Calculated properties

crystal	system	method	remark	result
SiO2 (amorphous, densified)	one H2O molecule, at one cell's bottleneck, in a ring of 7 Si and 7 O atoms, centred 2.16 Å from the nearest atom of the undisturbed glass, closest contact H to O 1.87 Å	transition-state theory on r2SCAN+rVV10	not checked against measurements; the glass is a bond-switching model; a lower path may be missing; uncertain by an order of magnitude or more; a real film may be far more permeable	log₁₀ gas permeability in mol·m/(m²·s·Pa), that cell, dilute limit, 200 °C -23.4; log₁₀ gas permeability in mol·m/(m²·s·Pa), that cell, dilute limit, 400 °C -21.0; log₁₀ gas permeability in mol·m/(m²·s·Pa), that cell, dilute limit, 900 °C -18.4
OSG network (SiCOH) of composition Si27C18O45H54 with 1.5 silicon atoms per CH3 group	one Cl2 molecule	transition-state theory on PBE0-D3(BJ) on r2SCAN+rVV10 geometries	not checked against measurements; the glass is a bond-switching model; may hold only below about 10^5 Pa; for the intact gas, which may also react with the glass; uncertain by an order of magnitude or more; a real film may be far more permeable; in some cells a lower path may be missing, or the top is approximate, as no saddle converged, or what the saddle joins is unconfirmed	log₁₀[P/(mol m⁻¹ s⁻¹ Pa⁻¹)] for the dilute gas at 25 °C, 5-cell median -22.8